Simulation summary

| formula | symmetry | system | theory | calculated energy gap [eV] |
|---|---|---|---|---|
| CBr3F | Pnma | - | DD-RSH-CAM | 6.63 |
| In3Se | R-3m | - | DFT (r2SCAN) | 0.00 |
| Rb2SnCl4I2 | I4/mmm | - | DFT (PBEsol) | 1.17 |
| Sr3Tl | P4/mmm | with the lattice vectors of Sr3Al | DFT (r2SCAN) | 0.00 |
| HgGa4As4S | R3m | - | HLE17 | 0.45 |
| MoSeTe | C2/m | - | optB88-vdW | 0.00 |
| ordered Ga0.625Al0.375P | Amm2 | [001] axis strained uniaxially by -3% | SOGGA | 1.08 |
| Hf2Zr2NbS10 | P3m1 | at 1 GPa | HSE06+D3(BJ) | 0.00 |